1. a-InGaZnO$_{4}$ (cooling rate 3 K/ps), In atom (neighbours O at 2.13, 2.16, 2.18, 2.18 and 2.22 Å; nearest metal Ga at 3.10 Å; 2.36 Å from the defect) at an O vacancy (charge +1; the missing O was bonded to 3 In; nearest metals In at 1.8 Å, In at 2.3 Å, In at 2.4 Å, Ga at 2.9 Å and Ga at 3.5 Å): r2SCAN (remark: a learned potential made the glass; it may ionize in a larger cell; this form is never the stable one in HSE06) l = 0 component of the spin population in the atom's PAW augmentation sphere 0.008 electrons, on-site p spin magnetisation within the PAW radius 0.004 electrons, on-site d spin population (PAW sphere) 0.002 electrons